DFT results

| Formula | Case | Method | Ionization energy [eV] |
|---|---|---|---|
| AgI | sheet | DFT-PBE | 5.7 |